Simulation summary

Q: What does a search for surface states (r²SCAN) give for stannite Cu2CdSiTe4 (I-42m)?
A: The calculated surface E_g with a semi-local functional is 0.77 eV.